First-principles data

Crystal; Method; Remark; Reaction energy with each species adsorbed separately [eV]
N2* → 2 N* on Mo(110); RPBE//rev-vdW-DF2; not checked against measurements; -2.01
the reaction CHCHCH(O)CHCCC* → CCHCH(O)CHCCC* + H* on Ru(10-11); r2SCAN+rVV10//rev-vdW-DF2; not checked against measurements; -0.84